Calculated properties

An O atom (neighbours Zn at 1.94 Å (which has 5 O), Zn at 2.01 Å (4 O), In at 2.21 Å (6 O), In at 2.21 Å (5 O); 3.73 Å from the defect) at an O vacancy (charge 0; the missing O was bonded to 1 Ga and 3 Zn; nearest metals Ga at 1.6 Å, Zn at 1.7 Å, Zn at 1.9 Å, Zn at 2.4 Å and Zn at 3.4 Å) in amorphous In-Ga-Zn oxide (In:Ga:Zn = 2:1:3) was studied in r2SCAN ΔSCF (remark: not checked against measurements; a learned potential made the glass), where its XPS chemical shift ΔE_b of the O 1s level relative to its mean in the defect-free film equals -0.18 eV.
An O atom (neighbours Ga at 1.78 Å (which has 4 O), Ga at 1.82 Å (4 O); 2.41 Å from the defect) at interstitial H (charge -1; as H on metal; nearest metals Ga at 1.6 Å, Ga at 1.8 Å, Ga at 2.8 Å, Ga at 2.9 Å and Ga at 3.0 Å) in amorphous Ga2O3 was studied in r2SCAN ΔSCF (remark: not checked against measurements; a learned potential made the glass; usually not the lowest form at this charge; without the cell's charged background, about 0.2 eV higher per unit of positive charge), where its XPS chemical shift ΔE_b of the O 1s level relative to its mean in the defect-free film equals -1.08 eV.